First-principles data

- F_O defect in a-In-Ga-O (In/Ga = 1/2), net charge +1, twofold-coordinated fluoride, F–Ga distances 1.94 and 2.03 Å: r2SCAN meta-GGA (remark: a learned potential made the glass; it settled at another place or with other bonds) highest harmonic wavenumber of the defect's atoms, with the host held 446 cm-1, Bader charge of that F -0.81 e
- a free-standing (111) film of 4 cation layers cut from brookite (Pbca) TiO2, indexed on a 9.2 × 5.4 × 5.1 Å cell, with 4 H2O taken up on each face per 74 Å² cell: r²SCAN+rVV10 (remark: not checked against measurements) mean bond length in cation layer 1 (counted from the surface, mean of both faces) 1.935 Å, mean bond length in cation layer 2 (counted from the surface, mean of both faces) 1.942 Å
- H2O2 + AlCl2(PH2)(H2O) → H2O + AlCl2(OPH2)(H2O) (in water), undissociated species, c = 1 mol/L, pure H2O as implicit solvent only: ωB97M-V/C-PCM//B3LYP-D4 (remark: checked against only a few measurements) Gibbs energy of reaction at 25 °C -408.8 kJ/mol
- F adatom on the S side of free-standing monolayer Janus 2H-WSSe: r²SCAN+rVV10 (remark: such values missed their lab check) transition level above valence band (+1/0) 0.52 eV, transition level below conduction band (+1/0) 1.33 eV, transition level relative to the vacuum level (+1/0) -5.14 eV, transition level above valence band (0/-1) 1.14 eV, transition level below conduction band (0/-1) 0.71 eV, transition level relative to the vacuum level (0/-1) -4.53 eV
- dried non-crystalline SiO2 with strained, surface-exposed Si and free OH at an areal density of 1.4 nm⁻², surface Si atom (bonded to 4 O, and to 2 N of the adsorbate; 1.2 Å below the adsorbate-free surface's top heavy atom) beside intact adsorbed Ta(NMe2)5, adsorbed at an areal density of 0.69/nm²: PBEsol ΔSCF on r²SCAN+rVV10 geometries (remark: its lab check passed, but had no case like this; one small patch, and a learned potential made the glass; the surface is metastable, as it has a lower form; at best metastable, as a reacted form is lower) core-level Si 2p3/2 binding energy (from the vacuum level of the adsorbate-free surface, calibrated to one measured line) 108.34 eV, core-level Si 2p3/2 binding-energy shift (relative to the substrate's own line) -0.23 eV
- 4H-silicon carbide in No. 186, Rh_Si, 4H polytype, charge 0, spin 1/2, on the hexagonal site of Si, about Cs symmetry, nucleus: Si with 4 C at 1.87 to 1.89 Å, 3.12 Å from the atom with the most spin, mean of 2 alike: PBEsol on HSE06 geometries net spin on the atom (in its Voronoi cell) 0.025 electrons
- cubic silicon in No. 227, interstitial palladium atom at a pure-edge Lomer dislocation, Burgers vector 1/2⟨110⟩, line along ⟨110⟩, glide plane (001), core structure: 5/7 ring, one defect per 15.4 Å of line: r2SCAN meta-GGA (remark: the crystal between the cell's cores is strongly sheared) distance from Pd to its nearest atom (at the core, charge 0) 2.38 Å, Löwdin charge of Pd (at the core, charge 0) 0.35 e, distance of its best site from the core's centre (charge 0) 2.5 Å, excess Voronoi volume of its best site in the clean core (charge 0) 12.8 %
- Si dangling bond (Si_3≡Si•) with added Br near the HfO2/Si(001) interface, in the silicon, 0.6 Å away from interface 1 with HfO2, top (001) face: HSE06 hybrid DFT (remark: one site in one model; shallow levels aren't counted; a lower structure may be missing) stable charge across the gap of Si 0.00 e